Computed values

Formula & Space group & Theory & E_surf [J m-2] \\
\hline
Se2I2(211) surface & Aea2, orthorhombic & r2SCAN+rVV10 & 0.20 \\